Computed values

## amorphous SiO2 with 4.1 Si-CH3 per nm², surface O atom (bonded to 2 Si, and to Ta of the adsorbate; 0.9 Å below the adsorbate-free surface's top heavy atom) beside intact adsorbed TaCl5, coverage 0.69 per nm²
r2SCAN ΔSCF on r2SCAN+rVV10 geometries results
remark: its lab check passed, but had no case like this; one small patch, and a learned potential made the glass
O 1s core-electron binding energy (CEBE) from the adsorbate-free substrate's vacuum level on a scale anchored to one measured line: 537.77 eV
O 1s CLS relative to the substrate component: 0.43 eV
ΔBE_initial(O 1s) vs. substrate peak: 0.81 eV
final-state contribution to the O 1s core-level shift relative to the substrate peak: -0.38 eV

## hydroxylated m-ZrO2(-111) slab carrying 4.5 bridging OH per nm², reaction C4H10O3P* + H2 → BuPO3H2 + H* at a full inhibitor layer of butylphosphonic acid (bound by BuPO3H2 + OH* → PC4H10O3* + H2O; 4.5 per nm²), 1.33 nm² supercell, gas pressure 10 Pa
transition-state theory on HSE06-D3(BJ)//r2SCAN+rVV10 results
remark: r2SCAN+rVV10 missed its lab check on layers' densities and losses; an unconfirmed saddle; other bonds change too; the reference surface relaxed to a lower form; the saddle may be that of another motion; with estimated vibrations
log10 of the site-normalised net rate (s⁻¹) at 150 °C, parallel reactions not considered: -31.4
log10 of the site-normalised net rate (s⁻¹) at 250 °C, parallel reactions not considered: -23.8
log10 of the site-normalised net rate (s⁻¹) at 350 °C, parallel reactions not considered: -19.4
log10 of the site-normalised net rate (s⁻¹) at 450 °C, parallel reactions not considered: -16.3

## orthorhombic (Pca2_1) Hf0.5Zr0.5O2(111) ferroelectric capacitor with Ru(0001) electrodes at zero bias, 6 cation planes thick, ordered alloy, hcp Ru strained to fit the film, abrupt single-domain model, polarization counted from cubic fluorite, with 1/4 O removed for each outermost cation at its top interface, polarized away from the top interface
RPBE on r2SCAN+rVV10 geometries results
remark: not checked against measurements
Δ(E_CBM − EF) at the top interface relative to the stoichiometric termination: -0.14 eV

## OH-terminated amorphous HfO2 (6.7 OH nm⁻²), trimethylaluminium adsorbed, simulation cell cross-section 1.19 nm²
transition-state theory on rev-vdW-DF2//r2SCAN+rVV10 results
remark: not checked against measurements; one patch of a glass that a learned potential made
Ea(molecular desorption, 250 °C) in the Arrhenius rate law: 1.26 eV
lg(k_des/s⁻¹), molecular desorption, T = 150 °C: 4.1
lg(k_des/s⁻¹), molecular desorption, T = 250 °C: 7.0
lg(k_des/s⁻¹), molecular desorption, T = 350 °C: 9.0
lg(k_des/s⁻¹), molecular desorption, T = 450 °C: 10.4